Computed values

We ran rVV10 on monoclinic C20H8Cl4N2 (P2_1/c) (at 4 GPa) and found that its theoretical smallest direct gap is 0.280 eV.